Calculated properties

r2SCAN+rVV10 run on Ca3GeCl8 in R-3m, no. 166 finished: conduction-band effective mass = 1.10 mₑ